Task: estimate the r²SCAN result for GaIn4Ti5 in P4/mmm.
Answer: V/N 18.4 Å³/atom